With DFT-r2SCAN, we obtain for Se solute atom at the [001] symmetric tilt Σ5 (210) grain boundary in face-centred cubic Cu (solute swapped for a Cu atom 1.7 Å from the plane of the boundary, one per 0.86 nm² of boundary area) (remark: this method missed its lab check) a segregation energy from a substitutional site in bulk Cu (negative if bound) of -0.46 eV.